1. Zn2NiTeO6 in #15: r2SCAN+U average net Bader charge per Zn atom 1.39 e, average net Bader charge per Ni atom 1.29 e, average net Bader charge per Te atom 3.40 e, average net Bader charge per O atom -1.25 e
2. MgZrZn in I4mm: DFT (r2SCAN) average net Bader charge per Mg atom 1.32 e, average net Bader charge per Zr atom 0.05 e, average net Bader charge per Zn atom -1.37 e
3. RbMg2TlBi2 in #99: r2SCAN+rVV10 average net Bader charge per Rb atom 0.74 e, average net Bader charge per Mg atom 1.50 e, average net Bader charge per Tl atom 0.22 e, average net Bader charge per Bi atom -1.97 e
4. Mn5AuCl12 in C2/m: r2SCAN+U+rVV10 average net Bader charge per Mn atom 1.45 e, average net Bader charge per Au atom 0.71 e, average net Bader charge per Cl atom -0.66 e
5. BaNbO(IO3)5 in #9: DFT (r2SCAN) average net Bader charge per Ba atom 1.72 e, average net Bader charge per Nb atom 2.84 e, average net Bader charge per I atom 2.72 e, average net Bader charge per O atom -1.13 e
6. NdCuGa3 in #107: DFT (r2SCAN) average net Bader charge per Nd atom 1.48 e, average net Bader charge per Cu atom -0.61 e, average net Bader charge per Ga atom -0.29 e
7. FePtCu in #11: DFT (r2SCAN) average net Bader charge per Fe atom 0.70 e, average net Bader charge per Pt atom -0.83 e, average net Bader charge per Cu atom 0.13 e
8. CaRh2B2 in Fddd: DFT (r2SCAN) average net Bader charge per Ca atom 1.46 e, average net Bader charge per Rh atom -0.64 e, average net Bader charge per B atom -0.09 e
9. CdBiSb in #1: r2SCAN+rVV10 average net Bader charge per Cd atom 0.25 e, average net Bader charge per Bi atom 0.02 e, average net Bader charge per Sb atom -0.27 e
10. BaCrOsO6 in #149: DFT (r2SCAN) average net Bader charge per Ba atom 1.72 e, average net Bader charge per Cr atom 1.98 e, average net Bader charge per Os atom 2.64 e, average net Bader charge per O atom -1.06 e
11. Nb3Fe in #11: DFT (r2SCAN) average net Bader charge per Nb atom 0.41 e, average net Bader charge per Fe atom -1.24 e
12. C18H16O4 in P-1: r2SCAN+rVV10 average net Bader charge per C atom 0.21 e, average net Bader charge per H atom 0.06 e, average net Bader charge per O atom -1.18 e
13. HoRh3B2 in #191: DFT (r2SCAN) average net Bader charge per Ho atom 1.66 e, average net Bader charge per Rh atom -0.49 e, average net Bader charge per B atom -0.09 e
14. K4Pa3NpSe8 in #166: r2SCAN+rVV10 average net Bader charge per K atom 0.79 e, average net Bader charge per Pa atom 1.87 e, average net Bader charge per Np atom 1.75 e, average net Bader charge per Se atom -1.32 e
15. Ti6In2C in #225: DFT (r2SCAN) average net Bader charge per Ti atom 0.92 e, average net Bader charge per In atom -1.61 e, average net Bader charge per C atom -2.29 e
16. SrLa3Ir in #74: DFT (r2SCAN) average net Bader charge per Sr atom 0.94 e, average net Bader charge per La atom 0.51 e, average net Bader charge per Ir atom -2.48 e